Calculated properties

Crystal	System	Functional	Remark	Transition-state N–Si bond length for the bond being broken [Å]	Modulus of the imaginary harmonic frequency of the transition structure on a rigid slab [cm-1]	Transition-state net Bader charge of the adsorbate [e]	ZPE(TS) − ZPE(reactant state) [eV]
the reaction SiH3N(CH3)2* → N(CH3)2* + SiH3* on Si-terminated TaSi2(10-12) precovered with 17.7 Ta per nm²	1.53 nm² cell	rev-vdW-DF2	the layer has a lower arrangement that the search missed; further bonds break past the saddle	2.44	163	-1.22	-0.06